- GST-124, nanosheet: TPSS calculated E_gap 0.41 eV
- Zr2TaTiSi4 [Pm], 2 + 2 superlattice: vdW-DF-cx calculated E_gap 0.00 eV
- WMoSeSTe2 [P3m1], 1 + 1 superlattice: HSE06@PBE calculated E_gap 0.94 eV
- tungstia [P4/nmm, no. 129]: GGA-PBEsol calculated E_gap 0.57 eV; vs observed: WO3 (P21/c): band gap = 2.8 eV (approximate)